H-covered InN(0001) surface with (2×2) periodicity and N adatoms, reaction H* → H(g) (desorption of a radical) at a surface N adatom, surface supercell of 1.30 nm²
functional: rev-vdW-DF2//r²SCAN+rVV10
remark: not checked against measurements
E_des: 4.83 eV

fivefold site on the (01-12) surface of GaF3, top Ga atom (originally bonded to 5 F) carrying 2 OH (the surface has 2 F fewer), cell area 2.01 nm²
functional: r²SCAN+rVV10
Bader charge of the Ga atom: 2.15 e
total Bader charge on the ligands: -1.24 e
displacement of the Ga atom toward the vacuum: 0.04 Å
shortest Ga-surface bond distance, d_min: 1.84 Å
number of bonds anchoring the gallium atom to the surface that remain: 3

amorphous oxide of In and Ga in the atomic ratio 1:2, O atom (bonded to 1 In and 3 Ga; 3.13 Å from the defect) at an O vacancy holding one H (charge +1; as H on metal; the missing O was bonded to 3 Ga; nearest metals Ga at 1.9 Å, Ga at 2.3 Å, Ga at 2.7 Å, Ga at 2.9 Å and Ga at 2.9 Å)
functional: r²SCAN
remark: such values missed their lab check; a learned potential made the glass; the sign means little, as η is near 1
electric quadrupole coupling constant C_Q of the O-17 nucleus: -3.22 MHz
η_Q: 0.93

gaseous LaCl2(OEt), name: dichloro(ethoxo)lanthanum
functional: binary-encounter-Bethe (BEB) theory on G0W0 levels//ωB97X-D3(BJ)
remark: not checked against measurements
⟨σ_ion v⟩ for Maxwellian electrons at kT_e = 2 eV: 5.2e-16 m³/s
⟨σ_ion v⟩ for Maxwellian electrons at kT_e = 3 eV: 4.5e-15 m³/s
⟨σ_ion v⟩ for Maxwellian electrons at kT_e = 5 eV: 2.9e-14 m³/s
⟨σ_ion v⟩ for Maxwellian electrons at kT_e = 10 eV: 1.5e-13 m³/s

SiH3N(CH3)2 adsorbed on Si-terminated NbSi2(10-12) precovered with 7.8 CH3 per nm², 1.53 nm² cell
functional: RPBE//rev-vdW-DF2
remark: may include a further rebuilding of the surface; a rough estimate, and no saddle; the path's top lies elsewhere
energy required to push the molecule through the adsorbed layer, relative to the gas: 1.47 eV

N2H4(ad) → 2 NH2(ad) on Ru(0001) (CH3 precoverage: 5.9 nm⁻²), A = 1.02 nm²
functional: rev-vdW-DF2
remark: this method missed its lab check on clean surfaces' barriers; any barrier to entering the layer is left out
TS energy vs. gas-phase reactant: -0.98 eV

Cl-for-O substitution in amorphous Ga-Zn oxide with 5 Ga to every 1 Zn, O site, originally CN = 3 with r(O–Ga) = 1.85, 1.85, 1.89 Å, E_C − E_F = 0, w.r.t. ½Cl2 and ½O2
functional: HISS
remark: a learned potential made the glass; not checked against measurements; one site in one model; the ion has left its site, so it's more like an interstitial near a neutral vacancy
defect formation energy, q = -1: 3.03 eV

hafnium zirconate (Pc, no. 7), cobalt dopant on a hafnium site (CoHf), polar orthorhombic phase, Hf and Zr in alternate (001) planes, charge -3, spin 1, about C1 symmetry, nucleus: Hf with 8 O at 2.03 to 2.88 Å, 4.7 Å from the atom with the most spin
functional: HSE06
remark: hardly checked against measurements for such a metal; the isotropic part lacks core polarization
¹⁷⁷Hf isotropic hyperfine parameter a_iso: -0.71 MHz
¹⁷⁷Hf anisotropic hyperfine parameter b (A∥ = a + 2b): 0.04 MHz

the reaction Ni(PF3)3* → Ni(PF3)2* + PF3* on Ni/Si-terminated NiSi(010) (axes b < a < c)
functional: rev-vdW-DF2
remark: this method missed its lab check; the surface itself rearranges
E_a from the adsorbed reactant: 0.18 eV

YAG (yttrium aluminium garnet) (Ia-3d, no. 230), iridium dopant on an aluminum site (IrAl), Wyckoff 16a site, 6-fold coordinated by O, mean neighbour distance 1.92 Å
functional: HSE06
remark: spin-orbit coupling matters here, and is left out; less sure for a partly filled d or f shell; the carriers may be the host's own; a charge may not be stable; the host's gap may be too narrow
charge-state transition level (3+/2+) referenced to the VBM: 0.35 eV
charge-state transition level (3+/2+) under the CBM: 5.93 eV
charge-state transition level (2-/4-) referenced to the VBM: 5.86 eV
charge-state transition level (2-/4-) under the CBM: 0.42 eV

amorphous indium gallium zinc oxide with an atomic ratio of In:Ga:Zn = 3:1:1, O atom (of those within 4 Å) whose 1s level changes most at interstitial H (charge -1)
functional: HSE06 ΔSCF on r²SCAN geometries
remark: not checked against measurements; a learned potential made the glass; some sites aren't minima in HSE06; some sites include a lasting rearrangement of the glass; most sites probably have a lower form
site-to-site variation (1σ) in the O 1s core-level shift across 32 sites: 0.41 eV

reaction Ti(C6H6)2* → Ti(cyclo[CCHCHCHCHCH])(C6H6)* + H* on Si-terminated C54-TiSi2(111) precovered with 3.9 N(CH3)2 per nm², A = 1.82 nm²
functional: optB88-vdW//rev-vdW-DF2
remark: the same calculation in rev-vdW-DF2 missed its lab check on clean surfaces' barriers; the surface itself rearranges; the layer rearranges into a higher form than its reference, and a lower one may exist; the search may have missed a lower arrangement of the layer; it binds differently on the clean surface
ΔE_TS relative to the clean surface (gas-phase reference for both): 1.49 eV

Ni(CO)4* → Ni(CO)3* + CO* on Al/Ni-terminated NiAl(110) with 22.4 Ni/nm² preadsorbed, A = 0.94 nm²
functional: r²SCAN+rVV10//rev-vdW-DF2
remark: the same calculation in rev-vdW-DF2 missed its lab check on clean surfaces' barriers; may include the slab's own magnetism; the clean surface was searched harder than the layer; the clean surface's value is doubtful
ΔE_TS relative to the clean surface (gas-phase reference for both): -0.84 eV

gaseous AsH(NEtMe)2, name: bis(ethylmethylamino)arsine
functional: binary-encounter-Bethe (BEB) theory on G0W0 levels//ωB97X-D3(BJ)
remark: not checked against measurements
electron energy at which the ionization cross section peaks: 71 eV

hydroxylated monoclinic HfO2(001), with 7.6 bridging OH per nm², then modified (OH replaced by Cl: 1.9 per nm²), recoil ejection of HfCl from the surface, centre-of-mass kick of 20.37 eV on HfCl along the outward normal, anchored by 5 Hf-O bonds, Hf 2.25 Å under the highest atom, 1.06 nm² cell, 0 K, one trajectory, fragment defined as the kicked atoms plus attached ligands, excluding any that came off
functional: r²SCAN molecular dynamics
remark: may be off, as the trajectory didn't conserve energy well
force pulling the departing fragment back at t = 119.05 fs: 4.45 eV/Å
force pulling the departing fragment back at t = 146.44 fs: 1.36 eV/Å
force pulling the departing fragment back at t = 177.94 fs: 0.02 eV/Å
force pulling the departing fragment back at t = 209.44 fs: -1.52 eV/Å
force pulling the departing fragment back at t = 237.94 fs: 0.73 eV/Å
force pulling the departing fragment back at t = 267.94 fs: 2.55 eV/Å

V_O near the interfaces of SiO2 on the two polar faces of 4H-SiC, 3.1 Å into the amorphous SiO2 from interface 1, the Si face, (0001), of 4H-SiC against SiO2, total charge 0, reaction: Si-Si + a free H atom → Si• + H-Si, or a bridge of H
functional: HSE06
remark: one path at one site in one model; the reactants have a lower arrangement; not checked against measurements
E_IS relative to neutral site + free H atom: 0.37 eV

adsorbed CH3 on the Al-terminated (100) surface of RuAl at a preadsorbed Al coverage of 14.9 atoms nm⁻², A = 1.07 nm²
functional: rev-vdW-DF2
remark: the layer is metastable
net QTAIM charge on the adsorbate: -0.69 e
work function shift upon adsorption: 0.02 eV
highest harmonic vibrational frequency of the adsorbate: 3014 cm^-1

AlI3 adsorbed on Al/Cu-terminated η2-CuAl(001) (axes b < c < a)
functional: detailed balance with unit sticking on r²SCAN+rVV10//rev-vdW-DF2
remark: the same calculation in rev-vdW-DF2 missed its lab check on binding energies
log₁₀ of the desorption rate coefficient in s⁻¹ at 200 °C: -9.8
log₁₀ of the desorption rate coefficient in s⁻¹ at 300 °C: -5.2
log₁₀ of the desorption rate coefficient in s⁻¹ at 400 °C: -1.9

clean Si(001)-2×1, reaction AsH3(g) → AsH2* + H* (dissociative adsorption; AsH2 goes to the As atom and H to the Si atom) at the two atoms of one dimer (bare Si and bare As), 2.36 nm² cell
functional: RPBE//r²SCAN+rVV10
remark: not checked against measurements
reaction energy ΔE, separated reactants → product: -0.81 eV

Pt2Si (I4/mmm)
functional: PBEsol + non-self-consistent spin-orbit coupling on rescaled r²SCAN geometries
remark: not checked against measurements
bulk ballistic conductance per unit area along [1-1-1] at room temperature: 0.757 ×10¹⁵ S/m²

copper dialuminide (I4/mcm, no. 140), Si_Cu + O_i defect complex, θ phase, 96-atom host supercell
functional: PBEsol on rescaled r²SCAN geometries
remark: not checked against measurements; the lone Si has another site of nearly the same energy
binding energy E_b in the most energetically favorable arrangement identified (positive values indicate attraction): -0.001 eV

O vacancy near the interface of amorphous HfO2 on monolayer WS2, z = 3.0 Å into a-HfO2 (z = 0 at interface 2), bonding neighbors: 4 Hf
functional: HISS
remark: one site in one model; one charge is only metastable; the same calculation in HSE06 missed its lab check
E_t − E_V (+1/0, ML WS2): 2.56 eV

TiSi (Pnma), Li migration by the vacancy mechanism, on Si's site, paired with a vacancy of Si, axes b < c < a
functional: r²SCAN
Bader charge on Li at the saddle point: 0.82 e
Li magnetic moment at the saddle point: 0.01 μ_B
defect relaxation volume in the saddle-point configuration: 0.8 Å^3
d_min(Li-Si) at the TS: 2.34 Å
d_min(Li-Ti) at the TS: 2.61 Å

amorphous Y2O3, reaction Y-O + H2 → Y-H + H-O of one molecule with one Y-O bond, at one 2.28 Å bond picked for a low product, with the attacked Y bonded to 6 O, and the leaving O to 4 Y at angles of 89°, 100° and 134° to the bond, with the molecule beside it, before it reacts
functional: r²SCAN+rVV10
remark: a learned potential made the glass
r(Y_attacked–O_leaving): 2.29 Å
Y···H separation of the attacked centre and the guest molecule's attacking atom: 2.44 Å
internuclear distance r between the attacking and transferred H atoms of the molecule: 0.76 Å
distance between the leaving-group oxygen and the transferring hydrogen: 2.35 Å